Computed values

crystal & symmetry & case & method & net spin on the atom (in its Voronoi cell) [electrons] & net d spin on the atom (in its PAW sphere) [electrons] \\
\hline
monoclinic HfO2 & P21/c & Lu on Hf's site next to W on Hf's site, charge -1, spin 1, about C1 symmetry, nucleus: Hf with 7 O at 2.04 to 2.24 Å, 3.41 Å from the atom with the most spin & HSE06 hybrid DFT & 0.006 & 0.005 \\